First-principles data

vdW-DF-cx gives ordered Ta3Te0.5S1.5 (space group Amm2, orthorhombic) (remark: doubtful: it includes the strain energy of another functional's geometry) an energy of mixing from Ta3Te2 and Ta3S2 in the I4/mmm structure of -0.363 meV/atom.